Computed values

| formula | symmetry | case | functional | density of states N(E) averaged over approximately EF ± 0.4 eV [states/eV per atom] |
|---|---|---|---|---|
| ZrMoS4 | Pmmn | +3.6% uniaxial strain along [100] | SCAN | 0.561 |